Calculated properties

Formula; Case; Method; Isotropic part of the nitrogen-14 hyperfine tensor [MHz]; Dipolar hyperfine coupling T of ¹⁴N (A∥ = A_iso + 2T) [MHz]; ¹⁴N quadrupole coupling constant e²qQ/h [MHz]; η; Local spin population from Voronoi analysis [electrons]; PAW-sphere p spin population of the atom [electrons]
aluminum nitride; Zn–Zr defect pair (ZnAl–ZrAl), charge -1, spin 1/2, about Cs symmetry, nucleus: N with 3 Al at 1.84 to 1.87 Å and 1 Zr at 2.13 Å, 2.13 Å from the atom with the most spin, mean of 2 alike; DFT-HSE06; -1.20; 1.67; -0.73; 0.58; 0.047; 0.008